Computed values

## rutile SnO2 [P4_2/mnm], substitutional W impurity at the Sn site, charge +1, spin 1/2, about D2h symmetry, nucleus: O with 3 Sn at 2.05 to 2.06 Å, 4.98 Å from the atom with the most spin, mean of 4 alike
r²SCAN on HSE06 geometries results
remark: sensitive to the k-mesh
C_Q(¹⁷O): 6.38 MHz
spin-up minus spin-down electron count in the atom's Voronoi cell: 0.003 electrons

## m-ZrO2, Mg–Nb defect pair (Mg_{Zr}–Nb_{Zr}), charge -2, spin 1/2, about C1 symmetry, nucleus: O with 1 Zr at 1.98 Å, 1 Nb at 1.99 Å and 1 Mg at 2.16 Å, 1.99 Å from the atom with the most spin
PBEsol on HSE06 geometries results
remark: the sign means little, as η is near 1
C_Q(¹⁷O): -1.35 MHz

## HfO2 [Pca21], Mg on Hf's site next to N on O's site, charge +2, spin 1/2, on the O site with 3 Hf at a mean 2.10 Å, about C1 symmetry, nucleus: O with 1 N at 1.34 Å, 1 Mg at 2.09 Å and 2 Hf at 2.39 to 2.83 Å, 1.34 Å from the atom with the most spin
r²SCAN on HSE06 geometries results
remark: the electron may be partly the host's own
C_Q(¹⁷O): -12.2 MHz
spin-up minus spin-down electron count in the atom's Voronoi cell: 0.196 electrons

## wurtzite ZnO [P6_3mc], substitutional vanadium impurity at the Zn site, charge +1, spin 1, about C3v symmetry, nucleus: O with 4 Zn at 1.96 to 1.98 Å, 3.8 Å from the atom with the most spin, mean of 6 alike
r²SCAN on HSE06 geometries results
C_Q(¹⁷O): -0.12 MHz
spin-up minus spin-down electron count in the atom's Voronoi cell: 0.000 electrons

## cubic Y2O3 [Ia-3], N–vacancy defect pair (N_{O}–Vac_{O}), charge 0, spin 1/2, about C1 symmetry, nucleus: O with 4 Y at 2.23 to 2.30 Å, 2.23 Å from the atom with the most spin
r²SCAN on HSE06 geometries results
C_Q(¹⁷O): -0.86 MHz
spin-up minus spin-down electron count in the atom's Voronoi cell: 0.011 electrons

## β-Ga2O3 [C2/m], C–C defect pair (C_{O}–C_{O}), charge +1, spin 1/2, on the O site with 3 Ga at a mean 1.91 Å and the O site with 3 Ga at a mean 1.91 Å, about Ci symmetry, nucleus: O with 3 Ga at 1.83 to 1.95 Å, 2.72 Å from the atom with the most spin, mean of 2 alike
r²SCAN on HSE06 geometries results
C_Q(¹⁷O): 5.01 MHz
spin-up minus spin-down electron count in the atom's Voronoi cell: 0.020 electrons

## tetragonal SrTiO3 [I4/mcm], Ru on Ti's site, charge -1, spin 1/2, about C4h symmetry, nucleus: O with 1 Ti at 1.84 Å, 1 Ru at 2.03 Å and 4 Sr at 2.75 to 2.78 Å, 2.03 Å from the atom with the most spin, mean of 2 alike
r²SCAN on HSE06 geometries results
remark: some of the distortion may be the host's own
C_Q(¹⁷O): -2.80 MHz
spin-up minus spin-down electron count in the atom's Voronoi cell: 0.000 electrons

## zircon-type HfSiO4, P–P defect pair (P_{Si}–P_{Si}), charge -1, spin 1/2, about C1 symmetry, nucleus: O with 1 P at 1.74 Å and 2 Hf at 2.15 to 2.24 Å, 1.74 Å from the atom with the most spin
r²SCAN on HSE06 geometries results
remark: this charge is never the stable one
C_Q(¹⁷O): -5.63 MHz
spin-up minus spin-down electron count in the atom's Voronoi cell: 0.070 electrons

## rutile TiO2 [P4_2/mnm], substitutional Tc impurity at the Ti site, charge 0, spin 3/2, about D2h symmetry, nucleus: O with 2 Ti at 1.95 Å and 1 Tc at 2.00 Å, 2.0 Å from the atom with the most spin, mean of 2 alike
r²SCAN on HSE06 geometries results
C_Q(¹⁷O): -2.66 MHz
spin-up minus spin-down electron count in the atom's Voronoi cell: 0.066 electrons

## HfZrO4 [Pc], Ta on Hf's site next to a vacancy of O, polar orthorhombic phase, Hf and Zr in alternate (001) planes, charge -2, spin 1/2, on the O site with 1 Hf and 2 Zr at a mean 2.11 Å, about C1 symmetry, nucleus: O with 1 Hf at 2.05 Å, 1 Ta at 2.12 Å and 1 Zr at 2.15 Å, 2.12 Å from the atom with the most spin
DD-PBE0 on HSE06 geometries results
remark: the sign means little, as η is near 1
C_Q(¹⁷O): -2.03 MHz

## alpha-Al2O3, Hf–N defect pair (Hf_{Al}–N_{O}), charge +1, spin 1/2, about C1 symmetry, nucleus: O with 4 Al at 1.86 to 1.98 Å, 2.66 Å from the atom with the most spin
r²SCAN on HSE06 geometries results
C_Q(¹⁷O): 2.33 MHz
spin-up minus spin-down electron count in the atom's Voronoi cell: 0.022 electrons

## rock-salt MgO, B–Sc defect pair (B_{Mg}–Sc_{Mg}), charge +1, spin 1/2, about Cs symmetry, nucleus: O with 6 Mg at 2.09 to 2.12 Å, 2.99 Å from the atom with the most spin
r²SCAN on HSE06 geometries results
C_Q(¹⁷O): 0.47 MHz
spin-up minus spin-down electron count in the atom's Voronoi cell: 0.002 electrons